First-principles data

formula  space group  method  result
VCr2Mn  I4/mmm, tetragonal  DFT (r2SCAN)  wavelength of the reflectance dip 400 nm; reflectivity at the dip wavelength 51 %
YPt5Ga2  Immm, orthorhombic  DFT (r2SCAN)  cell volume per atom 17.1 A^3/atom
Ba3Hf2S7  Cmmm  r²SCAN+rVV10  Bader volume averaged over Ba sites 27.8 Å^3; Bader volume averaged over Hf sites 11.7 Å^3; Bader volume averaged over S sites 28.8 Å^3
Cu6MnTaSe8  F-43m, cubic  DFT (r2SCAN)  minimum Mn–Se interatomic distance 2.35 Å; minimum Cu–Se interatomic distance 2.40 Å; minimum Ta–Se interatomic distance 2.44 Å
Mg3InSe4  P-43m, cubic  r²SCAN+rVV10  interband imaginary permittivity ε″ at 3 eV 0.46; interband imaginary permittivity ε″ at 5 eV 4.1
Fe4PdAl5  P4/mmm  DFT (r2SCAN)  intraband plasma frequency 3.34 eV; rms band velocity at the Fermi level 3.46 ×10⁵ m/s; figure of merit ρ_0λ 16.4 ×10⁻¹⁶ Ω m²; minimum unscreened plasma frequency 1.71 eV; max. plasma freq. 3.91 eV; ρ × λ (best axis) 11.9 ×10⁻¹⁶ Ω m²
CaAl2Ge2  P6_3/mmc, hexagonal  DFT (r2SCAN)  V_zz at the Ca nucleus -1.06 ×10²¹ V/m²; η_Q(Ca) 0.00; Ca quadrupolar coupling constant C_Q (absolute value) 1.04 MHz; highest nuclear quadrupole resonance frequency of calcium 0.223 MHz; V_zz at the Al nucleus 0.14 ×10²¹ V/m²; η_Q(Al) 0.00
ScAlCr2S6  R3, rhombohedral  DFT (r2SCAN)  Bader volume averaged over Sc sites 9.9 Å^3; Bader volume averaged over Al sites 4.6 Å^3; Bader volume averaged over Cr sites 9.9 Å^3; Bader volume averaged over S sites 24.5 Å^3
Ba2Pd2As  C2/m, monoclinic  r²SCAN+rVV10  Bader volume averaged over Ba sites 28.7 Å^3; Bader volume averaged over Pd sites 28.5 Å^3; Bader volume averaged over As sites 26.9 Å^3
ZrVO4  P2_1/c, monoclinic  r²SCAN+U  hydrostatic pressure coefficient of the energy gap -6.7 meV/GPa; calculated volume deformation potential of the band gap a_V 1.49 eV; calculated direct-gap volume deformation potential a_V 1.10 eV; slope of ln(magnetic moment) vs. ln(volume) 0.66; B 222 GPa
LaEuBr4  C2/c  r²SCAN+rVV10  Eu 4f orbital occupancy per atom 7.0; occupied Eu 4f band centre relative to E_F -1.48 eV; Br 4p orbital occupancy per atom 5.3; occupied Br 4p band centre relative to E_F -5.99 eV
ordered In0.5Al0.5F2  I4/mcm, tetragonal  DFT (r2SCAN)  In 5s orbital occupancy per atom 1.8; centre of gravity of the occupied In 5s states with respect to the top of the valence band -1.30 eV; In 5p orbital occupancy per atom 0.5; centre of gravity of the occupied In 5p states with respect to the top of the valence band -3.88 eV; Al 3p orbital occupancy per atom 0.5; centre of gravity of the occupied Al 3p states with respect to the top of the valence band -5.92 eV
Cs3InBr6  P4_2/m, tetragonal  r²SCAN+rVV10  electron effective mass 0.65 m_0
YFe2Al10  Cmcm, orthorhombic  DFT (r2SCAN)  Bader volume averaged over Y sites 15.4 Å^3; Bader volume averaged over Fe sites 27.1 Å^3; Bader volume averaged over Al sites 13.0 Å^3
Sr2PtZn3Al4  P-4m2  DFT (r2SCAN)  minimum Pt–Al interatomic distance 2.52 Å; minimum Zn–Al interatomic distance 2.52 Å; minimum Sr–Zn interatomic distance 3.32 Å
MgAuGa2  Cmcm, orthorhombic  DFT (r2SCAN)  wavelength of the reflectance dip 600 nm; reflectivity at the dip wavelength 61 %
C14H18O12S2Zn  P-1, triclinic  r²SCAN+rVV10  effective mass m_n* for electrons 5° away from the a axis 1.8 m_0; effective electron mass at 26° to the [01−1] direction 9.2 m_0; effective electron mass at 11° to the [111] direction 26 m_0
TiFeRh4Zn2  P4/mmm, tetragonal  DFT (r2SCAN)  total magnetic moment per atom 0.54 μ_B/atom
ordered TiTa0.8Nb0.2  C2/m, monoclinic  DFT (r2SCAN)  Ti 3d orbital occupancy per atom 2.9; occupied Ti 3d band centre relative to E_F -1.15 eV; Ta 5d orbital occupancy per atom 4.1; occupied Ta 5d band centre relative to E_F -1.65 eV; Nb 4d orbital occupancy per atom 4.5; occupied Nb 4d band centre relative to E_F -1.69 eV
Tl6SeO12  R-3, rhombohedral  DFT (r2SCAN)  absorption cross section per unit volume of a small sphere in water from 400 to 700 nm 6.2 μm²/μm³; absorption cross section per unit volume of a small sphere in water from 700 to 1350 nm 2.0 μm²/μm³
C5H11NO  P2_1/c, monoclinic  r²SCAN+rVV10  minimum H–N interatomic distance 1.02 Å; minimum C–H interatomic distance 1.09 Å; minimum C–O interatomic distance 1.25 Å
Sm2Mn3Sb4S12  P-1, triclinic  DFT (r2SCAN)  average Sm Bader charge 1.95 e; average Mn Bader charge 1.27 e; average Sb Bader charge 1.29 e; average S Bader charge -1.07 e
C8H16I4O4U  P21/c  r²SCAN+rVV10  magnitude of the U spin magnetic moment with spin-orbit coupling 1.74 Bohr magnetons
VMoRuPt  Pmmm, orthorhombic  DFT (r2SCAN)  spectral reflectance R(λ) at 450 nm 63 %; spectral reflectance R(λ) at 550 nm 63 %; spectral reflectance R(λ) at 633 nm 65 %; spectral reflectance R(λ) at 650 nm 65 %